Relaxed structures from a DFT study of Al on Si's site next to B on C's site in SiC (F-43m); 3C polytype

They can include metastable forms, forms that only their symmetry keeps from distorting, and reference structures, such as a clean host or a free molecule. Many lattices were held, and may come from another functional. Learned potentials proposed many of the starting structures, and made any amorphous part.

A supercell with the defect (1 Al, 1 B, 107 C and 107 Si atoms, charge -1, net moment 1 μB), relaxed in HSE06:
216
Lattice="0 13.0701 0 -13.0701 0 0 0 0 13.0701" pbc="T T T"
Si -10.892 2.175 0
Si -6.536 2.171 0.006
Si -2.177 2.177 0.004
Si -13.066 4.356 0.005
Si -8.716 4.352 0.001
Si -4.357 4.356 -0.001
Si -10.895 6.533 0.002
Si -2.171 6.536 0.006
Si -13.067 8.713 -0.001
Si -4.352 8.716 0.001
Si -6.533 10.894 0.002
Si -2.176 10.892 0
Si -13.069 13.068 0
Si -4.356 13.067 0.005
C -11.982 1.088 1.09
C -7.627 1.083 1.091
C -3.266 1.088 1.092
C -9.807 3.263 1.09
C -5.445 3.265 1.091
C -1.088 3.266 1.092
C -11.982 5.445 1.091
C -7.625 5.445 1.089
C -3.265 5.445 1.091
C -9.803 7.625 1.086
C -5.445 7.625 1.089
C -1.083 7.627 1.092
C -11.979 9.804 1.087
C -7.625 9.803 1.086
C -3.263 9.807 1.09
C -9.803 11.979 1.087
C -5.445 11.982 1.09
C -1.087 11.982 1.09
Si -2.178 0.001 2.179
Si -8.716 2.175 2.176
Si -4.356 2.178 2.18
Si -0.001 2.177 2.179
Si -10.897 4.355 2.174
Si -6.536 4.356 2.179
Si -2.178 4.356 2.18
Si -13.067 6.536 2.175
Si -8.715 6.535 2.176
Si -4.356 6.536 2.179
Si -10.891 8.713 2.175
Si -6.535 8.715 2.176
Si -2.175 8.716 2.176
Si -13.068 10.892 2.177
Si -8.713 10.891 2.175
Si -4.355 10.897 2.174
Si -10.892 13.068 2.177
Si -6.536 13.067 2.175
C -9.806 1.087 3.265
C -5.447 1.082 3.26
C -1.09 1.09 3.268
C -11.984 3.266 3.266
C -7.63 3.263 3.262
C -3.268 3.268 3.268
C -9.815 5.445 3.255
C -5.447 5.447 3.268
C -1.081 5.447 3.259
C -11.983 7.627 3.261
C -7.627 7.627 3.264
C -3.263 7.63 3.261
C -9.805 9.805 3.262
C -5.445 9.815 3.255
C -1.087 9.806 3.265
C -11.982 11.982 3.266
C -7.627 11.983 3.261
C -3.266 11.984 3.266
Si -6.539 2.168 4.346
Si -8.729 4.357 4.343
Si -10.898 6.537 4.349
Si -2.167 6.539 4.345
Si -4.357 8.728 4.343
Si -6.537 10.898 4.349
Si -4.356 0.002 4.356
Si -0.001 0.001 4.356
Si -10.896 2.176 4.355
Si -2.181 2.181 4.359
Si -4.36 4.36 4.363
Si -0.001 4.356 4.356
Si -6.537 6.537 4.361
Si -13.068 8.716 4.353
Si -8.716 8.716 4.354
Si -10.892 10.892 4.353
Si -2.176 10.896 4.355
Si -8.716 13.068 4.353
C -11.983 1.088 5.444
C -7.63 1.084 5.441
C -3.268 1.09 5.446
C -5.452 3.245 5.422
C -9.81 3.262 5.441
C -1.09 3.268 5.446
C -11.983 5.445 5.443
C -7.66 5.445 5.414
C -3.243 5.452 5.421
C -9.82 7.627 5.429
C -1.083 7.63 5.441
C -5.444 7.659 5.415
C -11.982 9.807 5.441
C -7.627 9.819 5.429
C -3.263 9.809 5.441
C -9.807 11.982 5.442
C -5.445 11.983 5.444
C -1.088 11.983 5.444
Si -6.536 0.001 6.534
Si -2.178 0.001 6.535
Si -8.729 2.165 6.535
Si -4.36 2.185 6.538
Si -0.001 2.178 6.535
Si -6.596 4.327 6.505
Si -10.891 4.356 6.535
Si -2.184 4.36 6.538
Si -8.721 6.546 6.523
Si -0.001 6.536 6.535
Si -4.325 6.595 6.504
Si -10.893 8.715 6.53
Si -6.545 8.72 6.523
Si -2.165 8.728 6.535
Si -13.067 10.897 6.533
Si -8.715 10.893 6.53
Si -4.357 10.89 6.535
Si -10.897 13.067 6.533
B -5.353 5.354 7.531
C -9.815 1.077 7.623
C -5.447 1.09 7.625
C -1.082 1.082 7.625
C -7.66 3.237 7.623
C -3.244 3.245 7.63
C -11.983 3.265 7.624
C -9.803 5.443 7.622
C -1.09 5.447 7.625
C -11.98 7.625 7.623
C -7.677 7.676 7.556
C -3.236 7.659 7.623
C -9.815 9.815 7.621
C -5.443 9.803 7.622
C -1.077 9.815 7.623
C -11.982 11.982 7.623
C -7.625 11.98 7.623
C -3.266 11.983 7.624
Si -4.356 0.001 8.714
Si -10.898 2.17 8.714
Si -6.537 2.183 8.716
Si -2.168 2.168 8.717
Si -8.721 4.345 8.724
Si -0.001 4.356 8.714
Si -10.887 6.533 8.711
Si -2.182 6.537 8.716
Si -13.068 8.715 8.713
Si -8.715 8.714 8.694
Si -4.345 8.72 8.724
Si -10.894 10.894 8.711
Si -6.533 10.887 8.711
Si -2.171 10.898 8.714
Si -13.067 13.067 8.714
Si -8.715 13.068 8.713
Si -4.327 4.327 8.774
Al -6.582 6.58 8.76
C -11.983 1.083 9.805
C -7.626 1.086 9.805
C -3.263 1.084 9.808
C -5.445 3.237 9.838
C -9.819 3.251 9.805
C -1.083 3.263 9.808
C -11.98 5.445 9.803
C -3.236 5.445 9.839
C -9.798 7.621 9.8
C -1.086 7.627 9.805
C -11.978 9.803 9.803
C -7.621 9.798 9.799
C -3.251 9.819 9.805
C -9.802 11.978 9.803
C -5.445 11.98 9.803
C -1.083 11.983 9.805
C -7.677 5.378 9.856
C -5.378 7.676 9.855
Si -13.068 2.175 10.894
Si -8.716 2.175 10.894
Si -4.357 2.165 10.907
Si -6.546 4.345 10.899
Si -10.893 4.352 10.894
Si -2.164 4.357 10.907
Si -13.068 6.535 10.893
Si -8.715 6.516 10.893
Si -4.345 6.546 10.899
Si -10.886 8.709 10.887
Si -6.516 8.714 10.893
Si -2.175 8.716 10.895
Si -13.067 10.89 10.892
Si -8.709 10.885 10.887
Si -4.352 10.893 10.893
Si -10.89 13.067 10.892
Si -6.535 13.068 10.893
Si -2.175 13.068 10.894
C -9.805 1.084 11.983
C -5.445 1.077 11.993
C -1.087 1.087 11.984
C -11.982 3.263 11.985
C -7.627 3.251 11.997
C -3.262 3.263 11.988
C -9.815 5.442 11.993
C -5.443 5.443 11.981
C -1.077 5.445 11.993
C -11.978 7.625 11.981
C -7.622 7.621 11.977
C -3.251 7.627 11.998
C -9.801 9.801 11.979
C -5.442 9.815 11.993
C -1.084 9.805 11.983
C -11.979 11.979 11.982
C -7.625 11.978 11.98
C -3.263 11.982 11.985
Si -6.533 6.533 13.066
Si -8.71 8.71 13.064
Si -10.889 10.889 13.068
Si -8.713 13.067 13.069
